- InSr3Ge3 (space group C2/m): DFT-r2SCAN 4d-projected local density of states at the Fermi level per eV per strontium atom 0.19, 5s-projected local density of states at the Fermi level per eV per indium atom 0.039, 5p-projected local density of states at the Fermi level per eV per indium atom 0.12, 4s-projected local density of states at the Fermi level per eV per germanium atom 0.018, 4p-projected local density of states at the Fermi level per eV per germanium atom 0.12